{"compound": "HfSrSb₂Te₂", "space_group": "P4mm", "system": "under biaxial strain of -2.25% in the (100) plane", "method": "GGA-PBEsol", "remark": "without LO-TO splitting", "ω_max(Γ) [cm^-1]": 162}